bare buckled-dimer Si(100)-p(2×2) vs a-SiO2 (4.1 OH/nm²), initial uptake of Si2H6 with no inhibitor, under 10 Pa of precursor by transition-state theory on HSE06-D3(BJ)//r2SCAN+rVV10 (no better than guessing on published processes) (remark: r2SCAN+rVV10 missed its lab check on sticking probabilities; first steps on ideal surfaces, not a film's selectivity; one patch of a glass that a learned potential made; the slab has a lower form; this approach missed its lab check on selectivity) => rate of uptake on bare silicon normalised to that on SiO2 (log10 of the ratio, 400 °C) 11.3